Simulation summary

Formula & System & Functional & Remark & Result \\
\hline
bare (0001) surface of α-Al$_2$O$_3$ & ordered monolayer of the sulfonic acid C4H10O3S (R-SO3H → RSO3* + H*, R = butyl, H* on a surface anion), 2.56 molecules/nm², 1 per cell & r²SCAN+rVV10 on rev-vdW-DF2 geometries & not checked against measurements & average reaction energy per adsorbate (uncoated surface and gas as reference, negative = favourable) -3.39 eV \\
adsorbate-free Cu(100) surface & ordered monolayer of the phosphonic acid C2H7O3P (R-PO(OH)2 → RPO3H* + ½ H2, R = ethyl), 3.94 molecules/nm², 1 per cell & r²SCAN+rVV10 on rev-vdW-DF2 geometries & not checked against measurements & average reaction energy per adsorbate (uncoated surface and gas as reference, negative = favourable) -2.06 eV; bare-substrate work function 4.66 eV \\
($\bar{1}$11) face of bare monoclinic HfO$_2$ & ordered monolayer of the carboxylic acid C12H22O2 (R-COOH → RCOO* + H*, R = undec-10-enyl, H* on a surface anion), 4.58 molecules/nm², 2 per cell & r²SCAN+rVV10 on rev-vdW-DF2 geometries & not checked against measurements & average reaction energy per adsorbate (uncoated surface and gas as reference, negative = favourable) -3.07 eV \\
adsorbate-free Ru(0001) surface & ordered monolayer of the phosphonic acid C12H24F3O3P (R-PO(OH)2 → RPO3H* + ½ H2, R = 12,12,12-trifluorododecyl), 4.54 molecules/nm², 2 per cell & r²SCAN+rVV10 on rev-vdW-DF2 geometries & not checked against measurements & average reaction energy per adsorbate (uncoated surface and gas as reference, negative = favourable) -3.39 eV; bare-substrate work function 5.16 eV \\
unmodified TiN (100) surface & ordered monolayer of the phosphonic acid C10H6F17O3P (R-PO(OH)2 → RPO3H* + ½ H2, R = 1H,1H,2H,2H-perfluorodecyl), 2.8 molecules/nm², 1 per cell & r²SCAN+rVV10 on rev-vdW-DF2 geometries & not checked against measurements & average reaction energy per adsorbate (uncoated surface and gas as reference, negative = favourable) -3.81 eV; bare-substrate work function 2.79 eV \\
adsorbate-free W(110) surface & ordered monolayer of the phosphonic acid C10H6F17O3P (R-PO(OH)2 → RPO3* + H2, R = 1H,1H,2H,2H-perfluorodecyl), 2.83 molecules/nm², 1 per cell & BEEF-vdW on rev-vdW-DF2 geometries & not checked against measurements & average reaction energy per adsorbate (uncoated surface and gas as reference, negative = favourable) -3.76 eV; bare-substrate work function 5.07 eV \\
(0001) face of beta-Si$_3$N$_4$ covered with 6.0 OH and 6.0 NH per nm² & ordered monolayer of the silanetriol C11H26O4Si (O-H* + R-Si(OH)3 → O-Si(OH)2R* + H2O, R = 11-hydroxyundecyl), 4 molecules/nm², 2 per cell & r²SCAN+rVV10 on rev-vdW-DF2 geometries & not checked against measurements; the silanes aren't cross-linked & average reaction energy per adsorbate (uncoated surface and gas as reference, negative = favourable) -1.27 eV \\
(001) face of bare monoclinic WO$_3$ & ordered monolayer of the phosphonic acid C12H27O3P (R-PO(OH)2 → RPO3H* + H*, R = dodecyl, H* on a surface anion), 3.69 molecules/nm², 2 per cell & r²SCAN+rVV10 on rev-vdW-DF2 geometries & not checked against measurements; protons moved, so the layer isn't quite the equation's product & average reaction energy per adsorbate (uncoated surface and gas as reference, negative = favourable) -2.93 eV \\